Calculated properties

crystal; case; functional; remark; result
reaction in which H2PO4⁻ helps water split the Si–N bond of the silicon nitride model fragment SiF3-N(SiH3)2 in an aqueous medium; associative pathway, 3 additional explicit waters, etchant concentration 1 mol/L; ωB97M-V/C-PCM//B3LYP-D4; "this method missed its lab check; another path, with a much lower barrier, may be taken instead; ωB97M-V's Si-N barriers are far below those from measured etch rates"; "Δ‡G at 25 °C (greatest increase from the reactants or any preceding local minimum, counting those off the path) 48.7 kJ mol⁻¹; log10 of the pseudo-first-order Eyring rate constant per bond in s⁻¹ at 25 °C and 1 mol/L etchant 4.3"
breaking of the Si-O bond of Si(OH)2F-OH with HF as the aqueous etchant; associative pathway, 3 additional explicit waters, etchant concentration 1 mol/L; r2SCAN-D4/SMD//B3LYP-D4; this method missed its lab check; "overall free-energy barrier ΔG‡ (25 °C, largest climb from the reactants or any earlier minimum) 32.2 kJ mol⁻¹; log10 of the pseudo-first-order Eyring rate constant per bond in s⁻¹ at 25 °C and 1 mol/L etchant 7.2"
Si–O bond cleavage by aqueous F⁻ in the low-k organosilicate cluster model Si(CH3)2(OH)-OSiH3; associative pathway, 3 additional explicit waters, etchant concentration 1 mol/L; r2SCAN-D4/SMD//B3LYP-D4; this method missed its lab check; "overall free-energy barrier ΔG‡ (25 °C, largest climb from the reactants or any earlier minimum) 73.0 kJ mol⁻¹; log10 of the pseudo-first-order Eyring rate constant per bond in s⁻¹ at 25 °C and 1 mol/L etchant 0.0"
the aqueous cleavage of the Si-Si bond of SiH-Si across the dimer of a nine-atom cage cut from Si(100) and capped with H (a cluster model of silicon) by water; 3 further explicit waters, in pure water, direct path with no adduct; ωB97M-V/SMD//B3LYP-D4; this method missed its lab check; "overall free-energy barrier ΔG‡ (25 °C, largest climb from the reactants or any earlier minimum) 96.8 kJ mol⁻¹; per-bond log10 TST rate (rate in s⁻¹) in water alone at T = 25 °C -4.2"
the aqueous oxidation of the Si-Ge bond of Si(GeH3)(OH)2-GeH3 (a cluster model of SiGe) by HO2⁻; 3 further explicit waters, etchant at 1 mol/L, multistep oxidation; DLPNO-CCSD(T)/CBS//B3LYP-D4 plus ωB97M-V/SMD solvation; "this method missed its lab check; ωB97M-V's barriers for Ge and SiGe are far above those from measured etch rates"; "overall free-energy barrier ΔG‡ (25 °C, largest climb from the reactants or any earlier minimum) 40.8 kJ mol⁻¹; log10 of the pseudo-first-order Eyring rate constant per bond in s⁻¹ at 25 °C and 1 mol/L etchant 5.6"
cleavage of the Ga–O bond by HCl in water for the GaF2(H2O)-OGa(OH)2(H2O) cluster model of Ga2O3; reactants plus 3 explicit H2O, preformed etchant complex conc. 1 M, incoming group attaches to the metal first; LC-ωPBE-D3(BJ)/SMD//B3LYP-D4; "this method missed its lab check; the metal has fewer neighbors than in many solids, so may react far more easily than its film; the metal may hold too few waters; ωB97M-V's barriers on metals are below measured ones; forms with a further bridge, which can be much lower, were left out"; "overall free-energy barrier ΔG‡ (25 °C, largest climb from the reactants or any earlier minimum) 40.4 kJ mol⁻¹; log10(k_Eyring/s⁻¹) per bond at 25 °C with 1 mol/L pre-associated etchant 5.7"
borosilicate glass B-O scission by OH⁻ (aqueous, cluster model B(OH)F-OSi(OH)3); 3 additional explicit waters, etchant concentration 1 mol/L, associative mechanism, alternative to the lowest-energy path located; LC-ωPBE-D3(BJ)/SMD//B3LYP-D4; this method missed its lab check; overall free-energy barrier ΔG‡ (25 °C, largest climb from the reactants or any earlier minimum) 76.9 kJ mol⁻¹
the aqueous cleavage of the Si-Si bond of SiH2(SiH3)-SiH3 (a cluster model of silicon) by water; 3 further explicit waters, in pure water, direct path with no adduct; ωB97M-V/C-PCM//B3LYP-D4; this method missed its lab check; "overall free-energy barrier ΔG‡ (25 °C, largest climb from the reactants or any earlier minimum) 142.5 kJ mol⁻¹; per-bond log10 TST rate (rate in s⁻¹) in water alone at T = 25 °C -12.2"